r²SCAN gives cubic AlNi (space group Pm-3m, cubic) ([111] tensile test under a steady hydrostatic tensile preload of 2 GPa, otherwise free to deform, stress and strain zeroed after preloading) (remark: past the first instability in r2SCAN) an interatomic distance of the most elongated Ni-Al neighbor pair at 27.5% strain in tension of 3.171 Å and an interatomic distance of the most elongated Ni-Al neighbor pair at 30% strain in tension of 3.233 Å.